Computed values

formula & space group & system & theory & remark & result \\
\hline
amorphous ternary oxide containing gallium and zinc in a mole ratio of 1 to 5 & - & Zn atom (bonded to 5 O and 1 H; to 5 O without the defect; 1.71 Å from the defect) at interstitial H (charge -1; as H on metal; nearest metals Zn at 1.6 Å, Zn at 1.7 Å, Zn at 2.7 Å, Zn at 2.9 Å and Zn at 3.0 Å) & r²SCAN & such values missed their lab check; a learned potential made the glass; usually not the lowest form at this charge; includes a lasting rearrangement of the glass & ⁶⁷Zn NQCC (C_Q) -12.4 MHz; EFG asymmetry parameter η 0.66 \\
RhSi & Pnma & substitutional Mg on the Si site & PBEsol on r²SCAN geometries & not checked against measurements & solution energy of Mg relative to bulk Mg and bulk Si 1.61 eV \\
amorphous ternary oxide containing gallium and zinc in a mole ratio of 5 to 1 & - & Ga atom (bonded to 5 O; 3.57 Å from the defect) at an O vacancy holding one H (charge -1; as H on metal; the missing O was bonded to 2 Ga and 1 Zn; nearest metals Ga at 1.6 Å, Ga at 1.6 Å, Zn at 2.3 Å, Ga at 2.9 Å and Ga at 3.1 Å) & LAK on r²SCAN geometries & such values missed their lab check; a learned potential made the glass; metals trap two of the electrons; the sign means little, as η is near 1 & C_Q(⁷¹Ga) 11.2 MHz \\
the gas-phase protolysis Ti(CH3)Cl3 + (CH3)2NNH2 → Ti(CH3N(CH3)NH)Cl3 + CH4 & - & - & transition-state theory with Eckart tunneling on ωB97M-V//ωB97X-D3(BJ) & this method missed its lab check on rates & log10 per-collision reaction probability (HPL, 100 °C) -12.4; log10 per-collision reaction probability (HPL, 200 °C) -11.3; log10 per-collision reaction probability (HPL, 300 °C) -10.5; log10 per-collision reaction probability (HPL, 400 °C) -9.9 \\
NTa & P-6m2 & bound Cl–vacancy pair, with the vacancy on the N site,, Cl coordinated by 6 Ta and 8 N, vacancy formation energy included, Cl from HCl releasing H$_2$, removed N referenced to elemental N & PBEsol on rescaled r²SCAN geometries & not checked against measurements & dissolution energy neglecting zero-point vibrations 6.32 eV; solution energy including r2SCAN zero-point energy 6.36 eV \\
Si–N bond scission by aqueous HF/H$_3$PO$_4$ in the SiN_x model cluster Si(NHSiH$_3$)$_2$F-NHSiH$_3$ & - & microsolvated by 3 additional H2O, c(preassociated etchant) = 1 mol/L, associative path & r²SCAN-D4/SMD//B3LYP-D4 & this method missed its lab check & relative Gibbs energy of intermediate 4 (adduct, 25 °C, separated reactants taken as zero) -5.8 kJ/mol; ΔG of the fifth intermediate (adduct) vs. separated reactants at 25 °C -53.2 kJ/mol \\
β-Ga$_2$O$_3$ & - & complex formed by a Ga vacancy defect and substitutional S on the O site, CN(Ga site) = 4 O at 1.84 Å on average, CN(O site) = 3 Ga at 1.87 Å on average, total moment 0 μ_B in the +1 charge state and 1 μ_B in the 0 charge state & HSE & one charge is never the lowest (negative U); the same atoms are lower as another defect; it has rearranged away from the named sites & mass-weighted displacement ΔQ between charge states +1 and 0 3.96 amu^½ Å; largest single-atom relaxation between charge states +1 and 0 0.53 angstrom \\
monoclinic HfO$_2$ & P2$_1$/c & complex formed by a Hf vacancy defect and substitutional W on the Hf site, spin magnetic moments of 0 and 1 μB in charge states 0 and -1, respectively & DD-r²SCAN & one charge is never the lowest (negative U); such values missed their lab check & vertical emission energy for radiative electron capture at charge state 0 1.58 eV \\